{"compound": "AlZr4C2As", "space_group": "P-6m2", "system": "constrained to the Zr4SnC2As lattice", "method": "HSE06", "N(E) within ~0.2 eV of EF [states/eV per atom]": 0.379}
{"compound": "InSbO2", "space_group": "R-3m", "method": "HSE06", "N(E) within ~0.2 eV of EF [states/eV per atom]": 0.136}